With PBEsol, we obtain for ScAu4 (C2/m) a calculated band gap of 0.00 eV. With PBEsol, we obtain for cubic perovskite BaMoO3 (-1% uniaxial strain parallel to [001]) a calculated band gap of 0.00 eV. With r²SCAN+D3(BJ)-ATM, we obtain for Hg4S3Te (Amm2) a calculated band gap of 0.00 eV. Calculations on TaAl2W3 (P4/mmm) with HSE06 yield a calculated band gap of 0.00 eV. With LDA, we obtain for IrAl3 (P2/c) a calculated band gap of 0.00 eV. With r²SCAN0, we obtain for CdHgZn2Se4 (I-4) a calculated band gap of 2.24 eV. With HISS, we obtain for IrNi (P4/mmm) a calculated band gap of 0.00 eV. Calculations on MgHgZn2Se4 (R3m) with PBEsol yield a calculated band gap of 0.33 eV.